Computed values

MACE-MPA-0 (machine-learned potential) run on Mn3FeSi4 in R3, +2% uniaxial strain along [0001], other dimensions held finished: strain energy = 4.568 meV/atom, axial stress under uniaxial loading (tensile positive) = 6.232 GPa
HSE06@PBE run on Ge2SbS2I3 in Cmcm, at 1 GPa finished: calculated Eg = 1.34 eV
PBE+D3(BJ) run on Pt4SSe3Te4 in #156 finished: volume per atom = 21.4 Å³/atom
PBEsol run on AgNaTe in #129 finished: hole conductivity effective mass (directional harmonic mean) = 0.147 m₀
PBE run on wurtzite MgTe in P63mc, +1.5% biaxial strain in the (10-10) plane finished: lowest zone-center optical phonon frequency (negative if imaginary) = 40.24 cm-1, orientationally averaged electronic relative permittivity εr,∞ = 5.488, polarization-averaged long-wavelength refractive index = 2.343
PBE run on Au3H6Li2 in #12 finished: N(E) within ~0.4 eV of EF = 0.102 states/eV per atom
PBE run on CsCl-type ClRb, +1% biaxial strain in the (111) plane finished: strain energy = 0.316 meV/atom, average in-plane stress (σxx + σyy)/2 (tensile > 0) = 0.217 GPa
HSE06@PBE run on Na2KSe3 in Amm2 finished: calculated Eg = 1.11 eV
MACE-MPA-0 (machine-learned potential) run on CdSnO3 in R32, +3% biaxial strain in the (0001) plane finished: strain energy = 20.01 meV/atom, average in-plane stress (σxx + σyy)/2 (tensile > 0) = 7.879 GPa
PET-OMAD-S (machine-learned potential) run on Cd2Zn6S7Se in Cm finished: formation energy per atom = -0.74 eV/atom
HSE06@PBE run on MoS2, two-dimensional (2D) nanosheet, +1.2% biaxial strain in its plane finished: electron affinity = 4.10 eV
r2SCAN run on N5Nb3Ta2 in #166 finished: N(E) within ~0.2 eV of EF = 0.439 states/eV per atom